Calculated properties

Compound  Symmetry  System  Theory  Result
Ga$_3$NPSb  P3m1  -  TPSS  density of electronic states g(E) within roughly 0.2 eV on either side of the Fermi level 0.165 states/eV per atom
Hf$_2$SnS$_2$Se$_4$  P3m1  -1% uniaxial deformation along [11$\bar{2}$0]  r2SCAN+D3(BJ)  cell length a 3.726 angstrom; c lattice constant 18.39 angstrom; crystal density 6.468 g/cc; average nearest-neighbor distance ⟨d$_{NN}$⟩ 2.619 angstrom; minimum first-shell distance around Se 2.655 angstrom; distance from Se to its farthest first-shell neighbor 2.684 angstrom